Computed values

Compound	Symmetry	Theory	G [GPa]	E [GPa]
tetragonal Cu$_2$HgAlS$_4$ (copper mercury aluminum sulfide)	I$\bar{4}$2m, tetragonal	r2SCAN+rVV10	23	62
orthorhombic CdAlSbTe	Pmm2, orthorhombic	r2SCAN+rVV10	20	53
orthorhombic La(CN$_2$)F	Cmcm, orthorhombic	r2SCAN+rVV10	44	116
tetragonal CuCdF$_4$ (copper cadmium fluoride)	I4/mcm, tetragonal	r2SCAN+U+rVV10	37	100
orthorhombic In$_3$SbTe$_2$	Immm, orthorhombic	r2SCAN+rVV10	27	68
orthorhombic Rb-Na-Bi compound RbNa$_2$Bi	Pmmn, orthorhombic	r2SCAN+rVV10	6	16
Cu15Mg8Ge8TaTe32	I-4	r2SCAN+rVV10	19	50
trigonal GdSiCl	P$\bar{3}$m1, trigonal	r2SCAN+rVV10	16	42
orthorhombic ThRu$_2$B$_2$ (thorium ruthenium boride)	Fddd, orthorhombic	r2SCAN meta-GGA	60	164
Hf5O2	C2/c	r2SCAN meta-GGA	96	242
orthorhombic Ba-Bi compound Ba$_2$Bi$_3$	Immm, orthorhombic	r2SCAN+rVV10	18	47
rhombohedral ordered Hf$_{0.75}$Zr$_{0.25}$N	R$\bar{3}$m, rhombohedral	r2SCAN meta-GGA	164	412